Calculated properties

Mg₂AgGa₂Al₂ [C2/m] | DFT-r2SCAN | imaginary part of the dielectric constant due to interband transitions at 0.5 eV 72 | imaginary part of the dielectric constant due to interband transitions at 0.75 eV 58 | imaginary part of the dielectric constant due to interband transitions at 1 eV 44 | imaginary part of the dielectric constant due to interband transitions at 1.25 eV 34 | imaginary part of the dielectric constant due to interband transitions at 1.5 eV 30 | imaginary part of the dielectric constant due to interband transitions at 2 eV 26
NbRh2Au [P4/mmm] | DFT-r2SCAN | imaginary part of the dielectric constant due to interband transitions at 0.5 eV 25 | imaginary part of the dielectric constant due to interband transitions at 0.75 eV 30 | imaginary part of the dielectric constant due to interband transitions at 1 eV 41 | imaginary part of the dielectric constant due to interband transitions at 1.25 eV 41 | imaginary part of the dielectric constant due to interband transitions at 1.5 eV 41 | imaginary part of the dielectric constant due to interband transitions at 2 eV 47
CoPd₂Al₈ [C2/m] | DFT-r2SCAN | imaginary part of the dielectric constant due to interband transitions at 0.5 eV 53 | imaginary part of the dielectric constant due to interband transitions at 0.75 eV 44 | imaginary part of the dielectric constant due to interband transitions at 1 eV 28 | imaginary part of the dielectric constant due to interband transitions at 1.25 eV 28 | imaginary part of the dielectric constant due to interband transitions at 1.5 eV 30 | imaginary part of the dielectric constant due to interband transitions at 2 eV 20
CaLa2Au3 [P4/mmm] | DFT-r2SCAN | imaginary part of the dielectric constant due to interband transitions at 3 eV 3.8 | imaginary part of the dielectric constant due to interband transitions at 5 eV 7.9
Y₄AuSe₂S [P2/m] | DFT-r2SCAN | imaginary part of the dielectric constant due to interband transitions at 0.5 eV 37 | imaginary part of the dielectric constant due to interband transitions at 0.75 eV 32 | imaginary part of the dielectric constant due to interband transitions at 1 eV 22 | imaginary part of the dielectric constant due to interband transitions at 1.25 eV 14 | imaginary part of the dielectric constant due to interband transitions at 1.5 eV 12 | imaginary part of the dielectric constant due to interband transitions at 2 eV 8.2
SrLa₂ [P-3m1] | DFT-r2SCAN | imaginary part of the dielectric constant due to interband transitions at 0.5 eV 52 | imaginary part of the dielectric constant due to interband transitions at 0.75 eV 41 | imaginary part of the dielectric constant due to interband transitions at 1 eV 37 | imaginary part of the dielectric constant due to interband transitions at 1.25 eV 32 | imaginary part of the dielectric constant due to interband transitions at 1.5 eV 29 | imaginary part of the dielectric constant due to interband transitions at 2 eV 17
Ba₆Ir₂Au [P-31m] | DFT-r2SCAN | imaginary part of the dielectric constant due to interband transitions at 3 eV 7.6 | imaginary part of the dielectric constant due to interband transitions at 5 eV 3.0
Mg2CuSi2 [C2/m] | DFT-r2SCAN | imaginary part of the dielectric constant due to interband transitions at 3 eV 28 | imaginary part of the dielectric constant due to interband transitions at 5 eV 6.8
Sc₄Al₃Si [Pmm2] | DFT-r2SCAN | imaginary part of the dielectric constant due to interband transitions at 0.5 eV 55 | imaginary part of the dielectric constant due to interband transitions at 0.75 eV 35 | imaginary part of the dielectric constant due to interband transitions at 1 eV 21 | imaginary part of the dielectric constant due to interband transitions at 1.25 eV 17 | imaginary part of the dielectric constant due to interband transitions at 1.5 eV 17 | imaginary part of the dielectric constant due to interband transitions at 2 eV 12
Sc₄NiIn₁₂ [Im-3m] | DFT-r2SCAN | imaginary part of the dielectric constant due to interband transitions at 3 eV 16 | imaginary part of the dielectric constant due to interband transitions at 5 eV 7.3
Ni₂IrCu₂Zn₂ [C2/m] | DFT-r2SCAN | imaginary part of the dielectric constant due to interband transitions at 0.5 eV 90 | imaginary part of the dielectric constant due to interband transitions at 0.75 eV 55 | imaginary part of the dielectric constant due to interband transitions at 1 eV 41 | imaginary part of the dielectric constant due to interband transitions at 1.25 eV 39 | imaginary part of the dielectric constant due to interband transitions at 1.5 eV 36 | imaginary part of the dielectric constant due to interband transitions at 2 eV 23
ZrNb₂ [P6₃/mmc] | DFT-r2SCAN | imaginary part of the dielectric constant due to interband transitions at 0.5 eV 112 | imaginary part of the dielectric constant due to interband transitions at 0.75 eV 62 | imaginary part of the dielectric constant due to interband transitions at 1 eV 49 | imaginary part of the dielectric constant due to interband transitions at 1.25 eV 42 | imaginary part of the dielectric constant due to interband transitions at 1.5 eV 39 | imaginary part of the dielectric constant due to interband transitions at 2 eV 31
Hf₃Ru₂ [P4/mmm] | DFT-r2SCAN | imaginary part of the dielectric constant due to interband transitions at 0.5 eV 61 | imaginary part of the dielectric constant due to interband transitions at 0.75 eV 37 | imaginary part of the dielectric constant due to interband transitions at 1 eV 36 | imaginary part of the dielectric constant due to interband transitions at 1.25 eV 29 | imaginary part of the dielectric constant due to interband transitions at 1.5 eV 24 | imaginary part of the dielectric constant due to interband transitions at 2 eV 21
La₃MgAl₂O₉ [P-3m1] | DFT-r2SCAN | imaginary part of the dielectric constant due to interband transitions at 0.5 eV 5.7 | imaginary part of the dielectric constant due to interband transitions at 0.75 eV 2.7 | imaginary part of the dielectric constant due to interband transitions at 1 eV 1.7 | imaginary part of the dielectric constant due to interband transitions at 1.25 eV 1.1 | imaginary part of the dielectric constant due to interband transitions at 1.5 eV 0.86 | imaginary part of the dielectric constant due to interband transitions at 2 eV 0.13
YbNiGe [Pnma] | DFT-r2SCAN | imaginary part of the dielectric constant due to interband transitions at 3 eV 8.9 | imaginary part of the dielectric constant due to interband transitions at 5 eV 7.9
La₃AgIn₃Ge₂ [P-62m] | DFT-r2SCAN | imaginary part of the dielectric constant due to interband transitions at 0.5 eV 42 | imaginary part of the dielectric constant due to interband transitions at 0.75 eV 52 | imaginary part of the dielectric constant due to interband transitions at 1 eV 36 | imaginary part of the dielectric constant due to interband transitions at 1.25 eV 34 | imaginary part of the dielectric constant due to interband transitions at 1.5 eV 27 | imaginary part of the dielectric constant due to interband transitions at 2 eV 24
CaZn₂Si₂ [P4/nmm] | DFT-r2SCAN | imaginary part of the dielectric constant due to interband transitions at 0.5 eV 25 | imaginary part of the dielectric constant due to interband transitions at 0.75 eV 25 | imaginary part of the dielectric constant due to interband transitions at 1 eV 13 | imaginary part of the dielectric constant due to interband transitions at 1.25 eV 8.8 | imaginary part of the dielectric constant due to interband transitions at 1.5 eV 8.1 | imaginary part of the dielectric constant due to interband transitions at 2 eV 16
Y₆NiS₅ [C2/m] | DFT-r2SCAN | imaginary part of the dielectric constant due to interband transitions at 0.5 eV 46 | imaginary part of the dielectric constant due to interband transitions at 0.75 eV 36 | imaginary part of the dielectric constant due to interband transitions at 1 eV 26 | imaginary part of the dielectric constant due to interband transitions at 1.25 eV 20 | imaginary part of the dielectric constant due to interband transitions at 1.5 eV 15 | imaginary part of the dielectric constant due to interband transitions at 2 eV 8.0
ErAsSe [Pnma] | DFT-r2SCAN | imaginary part of the dielectric constant due to interband transitions at 3 eV 5.9 | imaginary part of the dielectric constant due to interband transitions at 5 eV 10
Ca₂Zn₅Al₃ [Ibam] | DFT-r2SCAN | imaginary part of the dielectric constant due to interband transitions at 3 eV 16 | imaginary part of the dielectric constant due to interband transitions at 5 eV 4.6
Bi2ZnO6 [P42/mnm] | DFT-r2SCAN | imaginary part of the dielectric constant due to interband transitions at 3 eV 3.7 | imaginary part of the dielectric constant due to interband transitions at 5 eV 2.6
Ba₄AsI₂Cl [P2/m] | r²SCAN+rVV10 | imaginary part of the dielectric constant due to interband transitions at 3 eV 2.4 | imaginary part of the dielectric constant due to interband transitions at 5 eV 3.0
CuAl₂S₄ [Fd-3m] | DFT-r2SCAN | imaginary part of the dielectric constant due to interband transitions at 3 eV 0.42 | imaginary part of the dielectric constant due to interband transitions at 5 eV 2.1
Ho₃WB₇ [Cmcm] | DFT-r2SCAN | imaginary part of the dielectric constant due to interband transitions at 0.5 eV 58 | imaginary part of the dielectric constant due to interband transitions at 0.75 eV 26 | imaginary part of the dielectric constant due to interband transitions at 1 eV 24 | imaginary part of the dielectric constant due to interband transitions at 1.25 eV 20 | imaginary part of the dielectric constant due to interband transitions at 1.5 eV 17 | imaginary part of the dielectric constant due to interband transitions at 2 eV 13
LaRh₃SiB [Cmcm] | DFT-r2SCAN | imaginary part of the dielectric constant due to interband transitions at 3 eV 13 | imaginary part of the dielectric constant due to interband transitions at 5 eV 8.3
ScRh2Ge [P4/mmm] | DFT-r2SCAN | imaginary part of the dielectric constant due to interband transitions at 0.5 eV 50 | imaginary part of the dielectric constant due to interband transitions at 0.75 eV 36 | imaginary part of the dielectric constant due to interband transitions at 1 eV 27 | imaginary part of the dielectric constant due to interband transitions at 1.25 eV 14 | imaginary part of the dielectric constant due to interband transitions at 1.5 eV 14 | imaginary part of the dielectric constant due to interband transitions at 2 eV 19
Sc₄RhZn₃ [P4/mmm] | DFT-r2SCAN | imaginary part of the dielectric constant due to interband transitions at 3 eV 10 | imaginary part of the dielectric constant due to interband transitions at 5 eV 9.8
BaPtBi2 [Cmcm] | r²SCAN+rVV10 | imaginary part of the dielectric constant due to interband transitions at 3 eV 9.7 | imaginary part of the dielectric constant due to interband transitions at 5 eV 8.4
CaLa2AlN [P4/mmm] | r²SCAN+rVV10 | imaginary part of the dielectric constant due to interband transitions at 0.5 eV 30 | imaginary part of the dielectric constant due to interband transitions at 0.75 eV 19 | imaginary part of the dielectric constant due to interband transitions at 1 eV 15 | imaginary part of the dielectric constant due to interband transitions at 1.25 eV 17 | imaginary part of the dielectric constant due to interband transitions at 1.5 eV 17 | imaginary part of the dielectric constant due to interband transitions at 2 eV 18
ScNi₄In [F-43m] | DFT-r2SCAN | imaginary part of the dielectric constant due to interband transitions at 0.5 eV 132 | imaginary part of the dielectric constant due to interband transitions at 0.75 eV 53 | imaginary part of the dielectric constant due to interband transitions at 1 eV 52 | imaginary part of the dielectric constant due to interband transitions at 1.25 eV 40 | imaginary part of the dielectric constant due to interband transitions at 1.5 eV 33 | imaginary part of the dielectric constant due to interband transitions at 2 eV 14
TaRuS4 [Amm2] | r²SCAN+rVV10 | imaginary part of the dielectric constant due to interband transitions at 3 eV 7.3 | imaginary part of the dielectric constant due to interband transitions at 5 eV 9.2
Zr₆Ge₂B [P-62m] | DFT-r2SCAN | imaginary part of the dielectric constant due to interband transitions at 3 eV 13 | imaginary part of the dielectric constant due to interband transitions at 5 eV 10